We ran hybrid DFT (HSE06) on Mg on B's site next to interstitial H in BN [F-43m] (charge -1, spin 1/2, about C3v symmetry, nucleus: B with 4 N at 1.51 to 1.61 Å and 1 H at 1.61 Å, 1.61 Å from the atom with the most spin, mean of 3 alike) (remark: this charge is never the stable one; in a test radical the isotropic part was over 25% off the all-electron value) and found that its isotropic hyperfine parameter a for ¹¹B is 2.61 MHz and its dipolar hyperfine coupling T of ¹¹B (A∥ = a_iso + 2T) is 2.20 MHz.